{"compound": "triclinic bismuth zinc titanate (Bi₂ZnTiO₆)", "space_group": "P1, no. 1", "method": "r²SCAN+D4", "formation energy [eV per atom]": -1.94}
{"compound": "tetragonal InAuBaO₄", "space_group": "P4/nmm, no. 129", "method": "DFT-r2SCAN", "formation energy [eV per atom]": -1.40}
{"compound": "cubic Ga₅Mn₈Li₃", "space_group": "Pm3̄m, no. 221", "method": "DFT-r2SCAN", "formation energy [eV per atom]": -0.17}
{"compound": "Zr2TiN4", "space_group": "P21/m", "method": "DFT-r2SCAN", "formation energy [eV per atom]": -1.71}
{"compound": "rhombohedral WNi₃O₆", "space_group": "R3, no. 146", "method": "r²SCAN+U", "formation energy [eV per atom]": -1.60}
{"compound": "orthorhombic Zn₄NiY", "space_group": "Cmmm, no. 65", "method": "DFT-r2SCAN", "formation energy [eV per atom]": -0.36}
{"compound": "CaBe(CO3)2", "space_group": "P-421m", "method": "DFT-r2SCAN", "formation energy [eV per atom]": -2.16}
{"compound": "orthorhombic Fe₄Lu₂GeSiC₂", "space_group": "Pmma, no. 51", "method": "DFT-r2SCAN", "formation energy [eV per atom]": -0.40}
{"compound": "Sc3Si5", "space_group": "Cmcm", "system": "no spin", "method": "DFT-r2SCAN", "formation energy [eV per atom]": -0.58, "experiment": "Sc3Si5 (AlB2 type, P6/mmm): formation enthalpy = -569 kJ/mol, or -0.737 eV/atom (298 K)"}
{"compound": "tetragonal Mo₂Hf₂N", "space_group": "P4/mmm, no. 123", "method": "DFT-r2SCAN", "formation energy [eV per atom]": -0.78}
{"compound": "Ni2Sb2Te5", "space_group": "C2/m", "method": "r²SCAN+rVV10", "formation energy [eV per atom]": -0.13}
{"compound": "Mg2CoSe3", "space_group": "P2/m", "method": "r²SCAN+rVV10", "formation energy [eV per atom]": -0.98}
{"compound": "rhombohedral Zn₂VHf", "space_group": "R3m, no. 160", "system": "nonmagnetic calculation", "method": "DFT-r2SCAN", "formation energy [eV per atom]": -0.17}
{"compound": "orthorhombic RuCu₃O₄", "space_group": "Pnnm, no. 58", "method": "DFT-r2SCAN", "formation energy [eV per atom]": -0.80}
{"compound": "triclinic NiBi₂SiS₆", "space_group": "P1, no. 1", "method": "r²SCAN+rVV10", "formation energy [eV per atom]": -0.50}
{"compound": "triclinic ScCuO", "space_group": "P1̄, no. 2", "system": "nonmagnetic calculation", "method": "DFT-r2SCAN", "formation energy [eV per atom]": -2.16}